DFT results

Crystal & Symmetry & Method & Calculated band gap [eV] \\
\hline
Sb$_2$Se$_5$Si$_2$Te & P1 & HSE06+D3(BJ) & 0.87 \\